DFT results

Task: estimate the r2SCAN+SOC result for Sc substituting for Ca in Sr2CaAu2 in P4/mbm (1 in 6) (remark: doubtful: it includes the strain energy of another functional's geometry).
Answer: substitution energy 0.55 eV

Task: estimate the GGA-PBEsol result for Cuᵢ× in trigonal SrRhO₆I in P312, no. 149 (27-atom cell, chemical potentials of the pure elements).
Answer: formation energy 1.98 eV